DFT results

Compound; Symmetry; Case; Functional; Result; experimental value
rhombohedral NiAl4; R-3m; -; BLYP; electronic density of states near the Fermi level (within about 0.2 eV) 0.401 states/eV per atom; -
orthorhombic WMoCu3Al3; Pmm2; uniaxial [100] strain of -1.6%; DFT (LDA); electronic density of states near the Fermi level (within about 0.2 eV) 0.522 states/eV per atom; -
BaCuAs; P63/mmc; at 1 GPa; DFT-PBEsol; electronic density of states near the Fermi level (within about 0.2 eV) 0.140 states/eV per atom; -
rock-salt indium monoarsenide; -; -; PBE+rVV10L; "electronic density of states near the Fermi level (within about 0.2 eV) 0.591 states/eV per atom; average Fermi velocity 8.072 10⁵ m/s; Hill-averaged shear modulus GH 26.34 GPa; aggregate Young's modulus Y (VRH) 69.68 GPa; elastic stiffness coefficient c11 140.0 GPa; elastic stiffness coefficient c12 28.25 GPa"; InAs (F-43m): shear modulus = 28 GPa, Young's modulus = 76 GPa (polycrystal)